Simulation summary

[r2SCAN+rVV10] Ba2InAsS5 (Cmc21, No. 36): nearest neighbours (As–S) = 2.24 Å, nearest neighbours (In–S) = 2.44 Å, nearest neighbours (Ba–S) = 3.11 Å
[DFT-r2SCAN] YCo9Si2 (I41/amd, No. 141): nearest neighbours (Co–Co) = 2.32 Å, nearest neighbours (Co–Si) = 2.35 Å, nearest neighbours (Y–Co) = 3.04 Å
[r2SCAN+rVV10] C16H18FNO2 (C2, No. 5): nearest neighbours (H–N) = 1.04 Å, nearest neighbours (C–H) = 1.08 Å, nearest neighbours (C–O) = 1.25 Å, nearest neighbours (C–F) = 1.36 Å, nearest neighbours (C–C) = 1.38 Å
[r2SCAN+rVV10] C13H15CuN3O6S (P-1, No. 2): nearest neighbours (Cu–O) = 1.94 Å
[DFT-r2SCAN] Sc2Ir2Ga3Ge (Cm, No. 8): nearest neighbours (Ir–Ge) = 2.51 Å, nearest neighbours (Ir–Ga) = 2.53 Å, nearest neighbours (Sc–Ir) = 2.78 Å
[DFT-r2SCAN] Ca2YPt4Ge3 (P-4m2): nearest neighbours (Pt–Ge) = 2.41 Å, nearest neighbours (Y–Pt) = 2.77 Å, nearest neighbours (Ca–Ge) = 3.24 Å
[r2SCAN+U] CuMgAuO4 (Imma, No. 74): nearest neighbours (Cu–O) = 1.84 Å, nearest neighbours (Mg–O) = 1.94 Å, nearest neighbours (Au–O) = 1.98 Å
[DFT-r2SCAN] Li8NpSe6 (R-3): nearest neighbours (Li–Se) = 2.52 Å, nearest neighbours (Np–Se) = 2.83 Å
[DFT-r2SCAN] MgNi6Ge6 (P6/mmm): nearest neighbours (Ni–Ge) = 2.43 Å, nearest neighbours (Ge–Ge) = 2.50 Å, nearest neighbours (Mg–Ge) = 2.65 Å
[r2SCAN+rVV10] Se2S (P21, No. 4): nearest neighbours (Se–S) = 2.22 Å
[DFT-r2SCAN] Ta2Ru3Rh3 (Pmmm, No. 47): nearest neighbours (Rh–Rh) = 2.73 Å, nearest neighbours (Ru–Rh) = 2.73 Å, nearest neighbours (Ta–Ru) = 2.73 Å
[r2SCAN+rVV10] Rb3Ac2ScS6 (C2/m): nearest neighbours (Sc–S) = 2.68 Å, nearest neighbours (Ac–S) = 2.98 Å, nearest neighbours (Rb–S) = 3.28 Å
[r2SCAN+rVV10] C8H4F4N2O4 (C2/c, No. 15): nearest neighbours (C–H) = 1.09 Å, nearest neighbours (O–N) = 1.22 Å, nearest neighbours (C–F) = 1.33 Å, nearest neighbours (C–C) = 1.38 Å
[DFT-r2SCAN] Ra2PtThO6 (Fm-3m, No. 225): nearest neighbours (Pt–O) = 2.03 Å, nearest neighbours (Th–O) = 2.27 Å, nearest neighbours (Ra–O) = 3.05 Å
[DFT-r2SCAN] Sr2Cu2Ga (C2/c): nearest neighbours (Cu–Ga) = 2.50 Å, nearest neighbours (Sr–Cu) = 3.19 Å
[DFT-r2SCAN] V3PtB4 (Pmmm, No. 47): nearest neighbours (B–B) = 1.74 Å, nearest neighbours (V–B) = 2.18 Å, nearest neighbours (Pt–B) = 2.29 Å